DFT results

Q: What does rev-vdW-DF2 give for SiH3 adsorbed on Si-terminated MnP-type RhSi(011) (axes b < a < c) precovered with 4.4 PF3 per nm² (periodic surface cell of 1.58 square nanometres) (remark: this method missed its lab check on clean surfaces)?
A: The energy of formation from SiH4(g) and H2(g) is -0.41 eV.

Task: estimate the LDA result for polar orthorhombic ZrO2 (space group 29) with a cation-site Sn fraction of 6.25% (Zr30Sn2O64 SQS (one configuration), (111) film, in-plane strain +2% biaxial, single domain, long axis labelled 1, polarization axis labelled 3 with its sense taken from the fluorite parent) (remark: not checked against measurements).
Answer: effective piezoelectric coefficient d33,f of a clamped film along the film normal -0.86 pm/V

Task: estimate the LAK on r2SCAN geometries result for an O atom (bonded to 1 In and 2 Zn; to 2 In and 2 Zn without the defect; 3.81 Å from the defect) at interstitial H (charge -1; as a hydroxyl; nearest metals Zn at 2.4 Å, Zn at 2.5 Å, Zn at 2.8 Å, Zn at 2.8 Å and Zn at 2.8 Å) in amorphous oxide of In and Zn in the atomic ratio 1:1 (remark: such values missed their lab check; a learned potential made the glass; it may ionize in a larger cell; metals trap two of the electrons, and in HSE06 such forms are almost never as stable as charge +1; the sign means little, as η is near 1).
Answer: ¹⁷O QCC (C_Q) 2.46 MHz

Task: estimate the r2SCAN+rVV10 result for the band of the rock of CH3 bonded to N (one mode per cell) at the reacting site after the step O-H* + (O)2Hf(NEtMe)2* → (O)3Hf(NEtMe)* + HNEtMe (earlier: Hf(NEtMe)4 binds at O-H and loses NEtMe as HNEtMe, then the grafted group loses NEtMe as HNEtMe to another O-H) on amorphous SiO2 with 4.1 OH per nm² (1.5 nm² cell) (remark: one small patch, and a learned potential made the glass; the product may have lower forms).
Answer: fraction of the band's vibrational character from the assigned motion 80 %